DFT results

interface between CoSi$_2$ and α-Ga$_2$O$_3$(11-20) by r²SCAN => interface energy E$_{int}$ -0.35 J/m²
MoSi$_2$(001)/Si(110) interface with As substituted for Si, at a coverage of 1.59 × 10¹⁴ atoms cm⁻² by r²SCAN (remark: a nearly equal site gives another shift; an idealized interface; this method failed its lab check) => electron Schottky barrier height 0.19 eV, φ$_B$,p 0.59 eV
YSi$_2$(001) (I4$_1$/amd) on a Ga$_2$AsP(001) (P-4m2) [zincblende (100)] substrate by r2SCAN+rVV10 => minimum interfacial distance 2.35 Å, dipole potential step across the interface 0.37 eV
Sb in place of As at the interface of TiN(001) on In0.5Ga0.5As(001), 1.44×10¹⁴ per cm² by r²SCAN (remark: the Fermi level reaches a band edge; an idealized interface; this method failed its lab check on Si and Ge) => electron Schottky barrier height -0.24 eV, φ$_B$,p 0.53 eV
boron impurity on the Si site at the C49 TiSi$_2$(131)/Si(111) interface, at a coverage of 1.3 × 10¹⁴ atoms cm⁻² by HSE06 (remark: another sort of site lies lower; an idealized interface; the same calculation in r2SCAN failed its lab check) => energy change on moving the impurity from the main interface site to a substitutional site in the silicon interior 0.74 eV, dopant energy on the Si lattice site in the third Si atomic layer from the interface, relative to the primary interface site 0.41 eV, relative energy of the interface interstitial (main interface site as zero) -0.23 eV, energy change on moving the impurity from the main interface site to a substitutional Si site in the second atomic plane of C49-TiSi$_2$ 0.00 eV, segregation-profile energy at the Si site in the bulk-like region of C49-TiSi$_2$, zero at the main interface site 0.02 eV
Cmcm Ta3N5(001) on R-3m RbTmO2(10-14) by r2SCAN+rVV10 with HSE06 band edges (remark: 4f levels left out) => band offset VBM(Ta$_3$N$_5$) − VBM(RbTmO$_2$) 2.11 eV, band offset CBM(Ta$_3$N$_5$) − CBM(RbTmO$_2$) -0.78 eV
Re(10-10) (P6$_3$/mmc) on a GeS(100) (Pnma) substrate by r2SCAN+rVV10 (remark: this method failed a lab check: work of separation) => W$_{sep}$ 2.30 J/m²
SrSn$_2$As$_2$(0001) (R-3m) on a Te$_2$O$_5$(001) (P2$_1$) substrate by r2SCAN+rVV10 (remark: this method failed a lab check: work of separation) => W$_{sep}$ 0.56 J/m²
AlP(110) (F-43m)/LaAlO$_3$(110) (Pm-3m) heterointerface by r2SCAN+rVV10 with HSE06 band edges => band offset VBM(AlP) − VBM(LaAlO$_3$) 3.23 eV, band offset CBM(AlP) − CBM(LaAlO$_3$) 0.63 eV
Pmmm KAuO2(001) on R-3m Ba3As2O8(01-15) by r2SCAN+rVV10 => W$_{sep}$ 0.21 J/m², minimum interfacial distance 2.96 Å, dipole potential step across the interface -0.25 eV
Ag(001) on PtSi(111) (MnP structure) by r2SCAN+rVV10 => W$_{sep}$ 2.11 J/m², adhesion work (no more than twice the surface energy of the metal) 2.11 J/m², Young contact angle θ$_Y$ 51 °, interface distance d$_{int}$ 1.82 Å
epitaxial SrHfO3 on Ge(001), with 6 added O atoms by r2SCAN+rVV10 (remark: not checked against measurements) => optical dielectric constant of the film along the surface normal 4.23
Mg(0001)/ThO$_2$(111) interface by r2SCAN+rVV10 => interface distance d$_{int}$ 2.32 Å
interface between ZrSi and α-Ga$_2$O$_3$(11-20) by r²SCAN => interface energy E$_{int}$ -3.15 J/m²
SnF$_3$(110) (Fm-3m) contacted by NbRu(101) (P4/mmm) by r2SCAN+rVV10 with HSE06 band edges (remark: this method failed a lab check: a barrier's change between two metals on one substrate) => φ$_{Bn}$ 1.63 eV, φ$_{Bp}$ 2.34 eV
Pca21 ZrO2(210) on R-3c CaCO3(10-11) by r2SCAN+rVV10 => W$_{sep}$ 1.42 J/m², minimum interfacial distance 2.24 Å, dipole potential step across the interface 0.38 eV
a-Ho$_{0.7}$Si$_{0.3}$O$_{1.65}$ gate dielectric on 4H-SiC by r2SCAN with hybrid band edges (remark: a learned potential made the glass; 4f levels left out) => band offset VBM(4H-SiC) − VBM(Ho$_{0.7}$Si$_{0.3}$O$_{1.65}$) 2.19 eV
YOF(0001) (R-3m)/CuCl(111)A (F-43m) heterointerface by r2SCAN+rVV10 with HSE06 band edges => band offset VBM(YOF) − VBM(CuCl) -2.19 eV, band offset CBM(YOF) − CBM(CuCl) 2.10 eV
Nb$_3$Si/a-HfSiO$_4$ by r²SCAN (remark: a learned potential made the glass) => work function Φ of the detached electrode 3.705 eV, work of separation W$_{sep}$ without relaxation 1.598 J/m²
interface between Ni$_3$B and Ga$_2$AsP(001) by r²SCAN => interface energy E$_{int}$ 1.11 J/m²
SrTiN$_2$(001) (P4/nmm) on a ZnS(100) (F-43m) substrate by r2SCAN+rVV10 => W$_{sep}$ 1.35 J/m², minimum interfacial distance 1.95 Å, dipole potential step across the interface -2.33 eV
amorphous La0.8Be0.2O1.4 on GaN by r²SCAN (remark: a learned potential made the glass) => ρ (insulator) 5.790 g/cm3, ε$_∞$ of the gate dielectric 4.056
CdTe(110) (F-43m) contacted by TiSi$_2$(111) (Fddd) by r2SCAN+rVV10 with HSE06 band edges (remark: this method failed a lab check: a barrier's change between two metals on one substrate) => φ$_{Bn}$ 0.24 eV, φ$_{Bp}$ 1.05 eV
a-Ga$_{0.9}$Si$_{0.1}$O$_{1.55}$ gate dielectric on monolayer MoTe$_2$ by dielectric-dependent PBE0 (remark: a learned potential made the glass; this method failed its lab check) => calculated band-gap energy of the gate insulator 5.164 eV
SnSe2 on MoS2 by r2SCAN+rVV10 with HSE06 band edges => band offset CBM(SnSe$_2$) − CBM(MoS$_2$) -0.893 eV
interface between Ni$_3$Sn$_4$ and InGaP$_2$(001) by r2SCAN with HSE06 band edges (remark: this method failed its lab check) => φ$_{Bn}$ 0.95 eV, φ$_{Bp}$ 0.78 eV
Zn(0001)/V-ended VB$_2$(0001) interface by r2SCAN+rVV10 => W$_{sep}$ 3.53 J/m², adhesion work (no more than twice the surface energy of the metal) 1.15 J/m², Young contact angle θ$_Y$ 0 °, interface distance d$_{int}$ 2.16 Å
Mg(0001)/VC(110) interface by r2SCAN+rVV10 => interface distance d$_{int}$ 1.80 Å
Nb$_3$Te(110) (Pm-3n) on a TiCoSb(110) (F-43m) substrate by r2SCAN+rVV10 (remark: this method failed a lab check: work of separation) => W$_{sep}$ 3.61 J/m²
Mo$_2$N(001) (I4$_1$/amd) on a MgTe$_2$(100) (Pa-3) substrate by r2SCAN+rVV10 (remark: this method failed a lab check: work of separation) => W$_{sep}$ 1.81 J/m²
ZnSiAs$_2$(100) (I-42d) on an InGaN$_2$(100) (Pmc2$_1$) [wurtzite (11-20)] substrate by r2SCAN+rVV10 => W$_{sep}$ 1.39 J/m², minimum interfacial distance 1.91 Å, dipole potential step across the interface 0.84 eV
DyH$_2$(111) (Fm-3m) on a Si$_3$Ge(112) (P-4m2) [diamond structure (110)] substrate by r2SCAN+rVV10 (remark: this method failed a lab check: work of separation) => W$_{sep}$ 2.22 J/m²